Task: estimate the PBEsol ΔSCF on r2SCAN+rVV10 geometries result for a surface Co atom (bonded to 9 Co, and to N of the adsorbate; 0.2 Å above the adsorbate-free surface's top heavy atom; one of 3 alike) beside adsorbed atomic N on bare Co(0001) (coverage 1.19 per nm²) (remark: about the mean of a spin-split line).
Answer: Co 2p3/2 BE shift from the substrate signal 0.03 eV